DFT results

Q: What does DFT (LDA) give for polar orthorhombic (Pca21) Hf<sub>0.5</sub>Zr<sub>0.5</sub>O<sub>2</sub> with Sr on 3.12% of the cation sites and compensating vacancies on 1.56% of the O sites (single-domain (001) epitaxial film at -3% in-plane biaxial strain, single Zr<sub>16</sub>Hf<sub>15</sub>SrO<sub>63</sub> SQS, 1 ∥ long axis, 3 ∥ polarization defined relative to the fluorite phase) (remark: not checked against measurements)?
A: The elastic stiffness coefficient c11 (Voigt notation) is 463 GPa, the elastic stiffness coefficient c22 (Voigt notation) is 372 GPa, the elastic stiffness coefficient c33 (Voigt notation) is 417 GPa, the elastic stiffness coefficient c23 (Voigt notation) is 153 GPa, the elastic stiffness coefficient c13 (Voigt notation) is 162 GPa and the elastic stiffness coefficient c12 (Voigt notation) is 222 GPa.

Q: What does r2SCAN+rVV10 give for polar o-HfO<sub>2</sub> with 6.25% of the cations replaced by Sn (single-domain (111) epitaxial film at 0% in-plane biaxial strain, single Hf<sub>30</sub>Sn<sub>2</sub>O<sub>64</sub> SQS, 1 ∥ long axis, 3 ∥ polarization defined relative to the fluorite phase) (remark: not checked against measurements)?
A: The elastic stiffness coefficient c11 (Voigt notation) is 381 GPa, the elastic stiffness coefficient c22 (Voigt notation) is 413 GPa, the elastic stiffness coefficient c33 (Voigt notation) is 401 GPa, the elastic stiffness coefficient c23 (Voigt notation) is 130 GPa, the elastic stiffness coefficient c13 (Voigt notation) is 105 GPa and the elastic stiffness coefficient c12 (Voigt notation) is 147 GPa.

Task: estimate the DFT-r2SCAN result for Lu-doped wurtzite AlN with Lu on 16.7% of cation sites ((0001) growth plane, +3% biaxial strain, one quasi-random Al<sub>40</sub>Lu<sub>8</sub>N<sub>48</sub> simulation cell, free of domain walls) (remark: not checked against measurements).
Answer: elastic stiffness coefficient c11 (Voigt notation) 295 GPa, elastic stiffness coefficient c12 (Voigt notation) 108 GPa, elastic stiffness coefficient c13 (Voigt notation) 112 GPa, elastic stiffness coefficient c33 (Voigt notation) 229 GPa and elastic stiffness coefficient c44 (Voigt notation) 118 GPa

Task: estimate the DFT-r2SCAN result for Zn and Si co-doped wurtzite AlN (16.7% and 16.7% of cation sites, respectively) ((0001) growth plane, +1% biaxial strain, one quasi-random Al<sub>32</sub>Zn<sub>8</sub>Si<sub>8</sub>N<sub>48</sub> simulation cell, free of domain walls) (remark: not checked against measurements).
Answer: elastic stiffness coefficient c11 (Voigt notation) 365 GPa, elastic stiffness coefficient c12 (Voigt notation) 119 GPa, elastic stiffness coefficient c13 (Voigt notation) 102 GPa, elastic stiffness coefficient c33 (Voigt notation) 362 GPa and elastic stiffness coefficient c44 (Voigt notation) 114 GPa

Q: What does r2SCAN+rVV10 give for cation-codoped polar orthorhombic HfO<sub>2</sub> containing Al (6.25% of cation sites) and Ta (6.25% of cation sites) (single-domain (001) epitaxial film at 0% in-plane biaxial strain, single Hf<sub>28</sub>Al<sub>2</sub>Ta<sub>2</sub>O<sub>64</sub> SQS, 1 ∥ long axis, 3 ∥ polarization defined relative to the fluorite phase) (remark: not checked against measurements)?
A: The elastic stiffness coefficient c11 (Voigt notation) is 352 GPa, the elastic stiffness coefficient c22 (Voigt notation) is 405 GPa, the elastic stiffness coefficient c33 (Voigt notation) is 407 GPa, the elastic stiffness coefficient c23 (Voigt notation) is 134 GPa, the elastic stiffness coefficient c13 (Voigt notation) is 101 GPa and the elastic stiffness coefficient c12 (Voigt notation) is 132 GPa.

Q: What does DFT-PBEsol give for ZrO<sub>2</sub> in space group Pca2₁ (No. 29) (stress-free, single domain, axis 1 the long one and 3 along the polarization as counted from fluorite) (remark: not checked against measurements)?
A: The elastic stiffness coefficient c11 (Voigt notation) is 368 GPa, the elastic stiffness coefficient c22 (Voigt notation) is 376 GPa, the elastic stiffness coefficient c33 (Voigt notation) is 364 GPa, the elastic stiffness coefficient c23 (Voigt notation) is 125 GPa, the elastic stiffness coefficient c13 (Voigt notation) is 113 GPa and the elastic stiffness coefficient c12 (Voigt notation) is 146 GPa.

Q: What does DFT (LDA) give for polar Pca2₁ Hf<sub>0.5</sub>Zr<sub>0.5</sub>O<sub>2</sub> with cation-site V and anion-site N fractions of 12.5% and 6.25% respectively (σ = 0, Hf<sub>14</sub>Zr<sub>14</sub>V<sub>4</sub>O<sub>60</sub>N<sub>4</sub> SQS (one configuration), monodomain, direction 1 = longest axis, direction 3 = +P defined from the fluorite structure) (remark: not checked against measurements)?
A: The elastic stiffness coefficient c11 (Voigt notation) is 294 GPa, the elastic stiffness coefficient c22 (Voigt notation) is 367 GPa, the elastic stiffness coefficient c33 (Voigt notation) is 368 GPa, the elastic stiffness coefficient c23 (Voigt notation) is 128 GPa, the elastic stiffness coefficient c13 (Voigt notation) is 97 GPa and the elastic stiffness coefficient c12 (Voigt notation) is 116 GPa.

Task: estimate the DFT-PBEsol result for wurtzite Al<sub>0.75</sub>Sc<sub>0.25</sub>N with 2.08% of the anions replaced by P (σ = 0, monodomain, single SQS configuration, Al<sub>36</sub>Sc<sub>12</sub>PN<sub>47</sub>) (remark: not checked against measurements).
Answer: elastic stiffness coefficient c11 (Voigt notation) 306 GPa, elastic stiffness coefficient c12 (Voigt notation) 146 GPa, elastic stiffness coefficient c13 (Voigt notation) 123 GPa, elastic stiffness coefficient c33 (Voigt notation) 226 GPa and elastic stiffness coefficient c44 (Voigt notation) 96 GPa

Q: What does DFT (LDA) give for wurtzite Al0.75Sc0.25N with Ca on 4.17% of the cation sites and Si on 4.17% of the cation sites (stress-free, one quasi-random Al32Sc12Si2Ca2N48 cell, single domain) (remark: not checked against measurements)?
A: The elastic stiffness coefficient c11 (Voigt notation) is 307 GPa, the elastic stiffness coefficient c12 (Voigt notation) is 154 GPa, the elastic stiffness coefficient c13 (Voigt notation) is 133 GPa, the elastic stiffness coefficient c33 (Voigt notation) is 228 GPa and the elastic stiffness coefficient c44 (Voigt notation) is 96 GPa.

Q: What does r2SCAN+rVV10 give for polar orthorhombic (Pca21) Hf<sub>0.5</sub>Zr<sub>0.5</sub>O<sub>2</sub> with Fe on 12.5% of the cation sites and compensating vacancies on 3.12% of the O sites (σ = 0, Hf<sub>14</sub>Zr<sub>14</sub>Fe<sub>4</sub>O<sub>62</sub> SQS (one configuration), monodomain, direction 1 = longest axis, direction 3 = +P defined from the fluorite structure) (remark: not checked against measurements)?
A: The elastic stiffness coefficient c11 (Voigt notation) is 309 GPa, the elastic stiffness coefficient c22 (Voigt notation) is 357 GPa, the elastic stiffness coefficient c33 (Voigt notation) is 356 GPa, the elastic stiffness coefficient c23 (Voigt notation) is 118 GPa, the elastic stiffness coefficient c13 (Voigt notation) is 85 GPa and the elastic stiffness coefficient c12 (Voigt notation) is 118 GPa.

Q: What does DFT (LDA) give for polar o-Hf<sub>0.5</sub>Zr<sub>0.5</sub>O<sub>2</sub> with 6.25% of the cations replaced by Ti (single-domain (001) epitaxial film at -3% in-plane biaxial strain, single Hf<sub>15</sub>Zr<sub>15</sub>Ti<sub>2</sub>O<sub>64</sub> SQS, 1 ∥ long axis, 3 ∥ polarization defined relative to the fluorite phase) (remark: not checked against measurements)?
A: The elastic stiffness coefficient c11 (Voigt notation) is 501 GPa, the elastic stiffness coefficient c22 (Voigt notation) is 407 GPa, the elastic stiffness coefficient c33 (Voigt notation) is 436 GPa, the elastic stiffness coefficient c23 (Voigt notation) is 170 GPa, the elastic stiffness coefficient c13 (Voigt notation) is 164 GPa and the elastic stiffness coefficient c12 (Voigt notation) is 237 GPa.

Task: estimate the DFT-HSE06 result for Ti-substituted wurtzite GaN (cation-site fraction 12.5%) with compensating cation vacancies (cation-site fraction 4.17%) (σ = 0, monodomain, single SQS configuration, Ga<sub>40</sub>Ti<sub>6</sub>N<sub>48</sub>) (remark: not checked against measurements).
Answer: elastic stiffness coefficient c11 (Voigt notation) 321 GPa, elastic stiffness coefficient c12 (Voigt notation) 128 GPa, elastic stiffness coefficient c13 (Voigt notation) 99 GPa, elastic stiffness coefficient c33 (Voigt notation) 322 GPa and elastic stiffness coefficient c44 (Voigt notation) 86 GPa

Task: estimate the r2SCAN+rVV10 result for polar orthorhombic (Pca21) ZrO2 with Y on 6.25% of the cation sites and compensating vacancies on 1.56% of the O sites (stress-free, one quasi-random Zr30Y2O63 cell, single domain, axis 1 the long one and 3 along the polarization as counted from fluorite) (remark: not checked against measurements).
Answer: elastic stiffness coefficient c11 (Voigt notation) 357 GPa, elastic stiffness coefficient c22 (Voigt notation) 374 GPa, elastic stiffness coefficient c33 (Voigt notation) 369 GPa, elastic stiffness coefficient c23 (Voigt notation) 125 GPa, elastic stiffness coefficient c13 (Voigt notation) 112 GPa and elastic stiffness coefficient c12 (Voigt notation) 145 GPa

Task: estimate the DFT (LDA) result for ferroelectric Pca21-phase Hf<sub>0.25</sub>Zr<sub>0.75</sub>O<sub>2</sub> with uncompensated V_O (1.56% of O sites) (σ = 0, Zr<sub>24</sub>Hf<sub>8</sub>O<sub>63</sub> SQS (one configuration), monodomain, direction 1 = longest axis, direction 3 = +P defined from the fluorite structure) (remark: not checked against measurements).
Answer: elastic stiffness coefficient c11 (Voigt notation) 405 GPa, elastic stiffness coefficient c22 (Voigt notation) 390 GPa, elastic stiffness coefficient c33 (Voigt notation) 358 GPa, elastic stiffness coefficient c23 (Voigt notation) 130 GPa, elastic stiffness coefficient c13 (Voigt notation) 129 GPa and elastic stiffness coefficient c12 (Voigt notation) 169 GPa

Q: What does DFT-PBEsol give for polar orthorhombic (Pca21) ZrO2 with Ti on 12.5% of the cation sites ((001) film at -2% biaxial strain, one quasi-random Zr28Ti4O64 cell, single domain, axis 1 the long one and 3 along the polarization as counted from fluorite) (remark: not checked against measurements)?
A: The elastic stiffness coefficient c11 (Voigt notation) is 412 GPa, the elastic stiffness coefficient c22 (Voigt notation) is 372 GPa, the elastic stiffness coefficient c33 (Voigt notation) is 384 GPa, the elastic stiffness coefficient c23 (Voigt notation) is 140 GPa, the elastic stiffness coefficient c13 (Voigt notation) is 124 GPa and the elastic stiffness coefficient c12 (Voigt notation) is 180 GPa.

Task: estimate the DFT (LDA) result for polar orthorhombic (Pca21) ZrO<sub>2</sub> with Mg on 3.12% of the cation sites and compensating vacancies on 1.56% of the O sites (single-domain (111) epitaxial film at -3% in-plane biaxial strain, single Zr<sub>31</sub>MgO<sub>63</sub> SQS, 1 ∥ long axis, 3 ∥ polarization defined relative to the fluorite phase) (remark: not checked against measurements).
Answer: elastic stiffness coefficient c11 (Voigt notation) 435 GPa, elastic stiffness coefficient c22 (Voigt notation) 398 GPa, elastic stiffness coefficient c33 (Voigt notation) 354 GPa, elastic stiffness coefficient c23 (Voigt notation) 135 GPa, elastic stiffness coefficient c13 (Voigt notation) 155 GPa and elastic stiffness coefficient c12 (Voigt notation) 198 GPa

Task: estimate the DFT (LDA) result for Sc-doped wurtzite GaN with Sc on 33.3% of cation sites ((0001) growth plane, -3% biaxial strain, one quasi-random Ga<sub>32</sub>Sc<sub>16</sub>N<sub>48</sub> simulation cell, free of domain walls) (remark: not checked against measurements).
Answer: elastic stiffness coefficient c11 (Voigt notation) 311 GPa, elastic stiffness coefficient c12 (Voigt notation) 168 GPa, elastic stiffness coefficient c13 (Voigt notation) 142 GPa, elastic stiffness coefficient c33 (Voigt notation) 313 GPa and elastic stiffness coefficient c44 (Voigt notation) 58 GPa

Q: What does r2SCAN+rVV10 give for La-doped wurtzite Al<sub>0.67</sub>Sc<sub>0.33</sub>N with La on 8.33% of cation sites ((0001) growth plane, -1% biaxial strain, one quasi-random Al<sub>28</sub>Sc<sub>16</sub>La<sub>4</sub>N<sub>48</sub> simulation cell, free of domain walls) (remark: not checked against measurements)?
A: The elastic stiffness coefficient c11 (Voigt notation) is 260 GPa, the elastic stiffness coefficient c12 (Voigt notation) is 144 GPa, the elastic stiffness coefficient c13 (Voigt notation) is 121 GPa, the elastic stiffness coefficient c33 (Voigt notation) is 229 GPa and the elastic stiffness coefficient c44 (Voigt notation) is 75 GPa.

Task: estimate the DFT-PBEsol result for wurtzite GaN with La on 4.17% of the cation sites (stress-free, one quasi-random Ga46La2N48 cell, single domain) (remark: not checked against measurements).
Answer: elastic stiffness coefficient c11 (Voigt notation) 314 GPa, elastic stiffness coefficient c12 (Voigt notation) 125 GPa, elastic stiffness coefficient c13 (Voigt notation) 97 GPa, elastic stiffness coefficient c33 (Voigt notation) 346 GPa and elastic stiffness coefficient c44 (Voigt notation) 82 GPa

Q: What does r2SCAN+rVV10 give for polar orthorhombic (Pca21) HfO2 with Mo on 12.5% of the cation sites and compensating vacancies on 6.25% of the cation sites (stress-free, one quasi-random Hf26Mo4O64 cell, single domain, axis 1 the long one and 3 along the polarization as counted from fluorite) (remark: not checked against measurements)?
A: The elastic stiffness coefficient c11 (Voigt notation) is 223 GPa, the elastic stiffness coefficient c22 (Voigt notation) is 315 GPa, the elastic stiffness coefficient c33 (Voigt notation) is 324 GPa, the elastic stiffness coefficient c23 (Voigt notation) is 98 GPa, the elastic stiffness coefficient c13 (Voigt notation) is 54 GPa and the elastic stiffness coefficient c12 (Voigt notation) is 87 GPa.

Task: estimate the DFT-PBEsol result for Zr-substituted wurtzite Zn<sub>0.67</sub>Mg<sub>0.33</sub>O (cation-site fraction 2.08%) with compensating cation vacancies (cation-site fraction 2.08%) (σ = 0, monodomain, single SQS configuration, Zn<sub>30</sub>Mg<sub>16</sub>ZrO<sub>48</sub>) (remark: not checked against measurements).
Answer: elastic stiffness coefficient c11 (Voigt notation) 187 GPa, elastic stiffness coefficient c12 (Voigt notation) 111 GPa, elastic stiffness coefficient c13 (Voigt notation) 97 GPa, elastic stiffness coefficient c33 (Voigt notation) 141 GPa and elastic stiffness coefficient c44 (Voigt notation) 40 GPa

Task: estimate the DFT (LDA) result for Mg and Ti co-doped wurtzite AlN (8.33% and 8.33% of cation sites, respectively) ((0001) growth plane, -1% biaxial strain, one quasi-random Al<sub>40</sub>Mg<sub>4</sub>Ti<sub>4</sub>N<sub>48</sub> simulation cell, free of domain walls) (remark: not checked against measurements).
Answer: elastic stiffness coefficient c11 (Voigt notation) 373 GPa, elastic stiffness coefficient c12 (Voigt notation) 159 GPa, elastic stiffness coefficient c13 (Voigt notation) 123 GPa, elastic stiffness coefficient c33 (Voigt notation) 326 GPa and elastic stiffness coefficient c44 (Voigt notation) 101 GPa

Q: What does DFT (LDA) give for polar orthorhombic (Pca21) HfO<sub>2</sub> with Nd on 6.25% of the cation sites and compensating vacancies on 1.56% of the O sites (single-domain (111) epitaxial film at 0% in-plane biaxial strain, single Hf<sub>30</sub>Nd<sub>2</sub>O<sub>63</sub> SQS, 1 ∥ long axis, 3 ∥ polarization defined relative to the fluorite phase) (remark: not checked against measurements)?
A: The elastic stiffness coefficient c11 (Voigt notation) is 396 GPa, the elastic stiffness coefficient c22 (Voigt notation) is 388 GPa, the elastic stiffness coefficient c33 (Voigt notation) is 380 GPa, the elastic stiffness coefficient c23 (Voigt notation) is 133 GPa, the elastic stiffness coefficient c13 (Voigt notation) is 129 GPa and the elastic stiffness coefficient c12 (Voigt notation) is 161 GPa.

Q: What does DFT-PBEsol give for ferroelectric Pca21-phase Hf<sub>0.75</sub>Zr<sub>0.25</sub>O<sub>2</sub> with uncompensated V_O (1.56% of O sites) (σ = 0, Hf<sub>24</sub>Zr<sub>8</sub>O<sub>63</sub> SQS (one configuration), monodomain, direction 1 = longest axis, direction 3 = +P defined from the fluorite structure) (remark: not checked against measurements)?
A: The elastic stiffness coefficient c11 (Voigt notation) is 382 GPa, the elastic stiffness coefficient c22 (Voigt notation) is 385 GPa, the elastic stiffness coefficient c33 (Voigt notation) is 366 GPa, the elastic stiffness coefficient c23 (Voigt notation) is 126 GPa, the elastic stiffness coefficient c13 (Voigt notation) is 116 GPa and the elastic stiffness coefficient c12 (Voigt notation) is 152 GPa.